First-principles data

bixbyite In2O3 (Ia-3), Na on In's site, C2-symmetric In site, neutral by DFT-PBEsol => nearest-neighbor Na–O distance (2 O atoms) 2.23 Å, stretching force constant between sodium and each of its 2 nearest oxygen atoms 2.6 eV/Å², d(Na–O) for the 3rd–4th nearest O atoms 2.25 Å, k<sub>stretch</sub>(Na–O) for the 3rd–4th nearest O 2.3 eV/Å², d(Na–O) for the 5th–6th nearest O atoms 2.30 Å, Na–O stretching force constant for the 5th to 6th nearest O atoms 1.5 eV/Å²
GaInZnO<sub>4</sub> (R3m), Na on the Ga site (Na<sub>Ga</sub>), ordered model, charge -2 by DFT-HSE06 (remark: its small supercell probably lowers the symmetry) => nearest-neighbor Na–O distance (3 O atoms) 2.14 Å, stretching force constant between sodium and each of its 3 nearest oxygen atoms 4.2 eV/Å², d(Na–O) for the 4th nearest O atom 2.18 Å, spring constant along the line from sodium to the 4th closest oxygen atom 3.3 eV/Å², d(Na–O) for the 5th nearest O atom 2.26 Å, spring constant along the line from sodium to the 5th closest oxygen atom 1.9 eV/Å²